Within HLE17, an ultrathin sheet of GeBi2S4 (space group R-3m) (1-layer-thick film) is found to have an ionization potential (IP) of 7.70 eV.
Within DFT (LDA), the (100) surface plane of Cu-Sn compound CuSn4 (space group P4/nbm) (6.3 Å thick) (remark: doubtful) is found to have an electronic DOS in a window of about ±0.2 eV centered on the Fermi energy of 0.371 states/eV per atom.
CrSeI (space group Pmmn) was studied in DFT (LDA) (remark: doubtful: it includes the strain energy of another functional's geometry), where its E_f equals -0.46 eV/atom.
Within vdW-DF2, Fe substituting for Sc in Sc2C (space group P-3m1) (1 in 18) (remark: doubtful: it includes the strain energy of another functional's geometry) is found to have an energy of substitution of 1.46 eV.
Hf2TiO6 (space group P42/mnm) was studied in DFT-PBEsol, where its mean atomic volume equals 11.7 A^3/atom.
Within DFT-r2SCAN, the (100) surface of Sr2IrCuO6 (space group I4/m) (10.6 Å film) (remark: not the ground state; doubtful) is found to have an E_vac − E_F of 5.28 eV.
Within DFT-r2SCAN, a neutral Al-on-Ga antisite in CuGa4AlO8 (space group F-43m) (28-atom cell, from the pure elements) is found to have a formation enthalpy of -2.99 eV.
A neutral missing Sc atom in Sc-Ti-Pd compound ScTiPd2 (space group P4/mmm) (32 atoms per supercell, pure elements as reference) was studied in vdW-DF3-opt2 (remark: doubtful: it includes the strain energy of another functional's geometry), where its formation enthalpy equals 1.80 eV.